Simulation summary

Q: What does r2SCAN+rVV10 give for one NO molecule in densified amorphous SiO2 (at one cell's bottleneck, in a ring of 7 Si and 7 O atoms, centred 1.9 Å from the nearest atom of the undisturbed glass, closest contact N to O 2.23 Å) (remark: not checked against measurements; the glass is a bond-switching model; the search can miss sites where the gas takes an electron or reacts; a lower path may be missing)?
A: The gas permeation barrier, taken as the maximum insertion energy along the easiest path through the glass with respect to the free gas is 1.96 eV, the migration barrier from the lowest-energy site to the highest saddle point on the most favorable path through the glass is 1.94 eV and the zero-point energy correction to the permeation barrier is 0.07 eV.

Q: What does r2SCAN with semicore states give for a Zn atom (bonded to 4 O at 1.95 to 2.05 Å) in low-density non-crystalline InGaZnO4 (mass density 5.24 g/cm³) (defect-free, melt-quenched sample 6) (remark: such values missed their lab check; a learned potential made the glass; the sign means little, as η is near 1)?
A: The C_Q(⁶⁷Zn) is 20.5 MHz.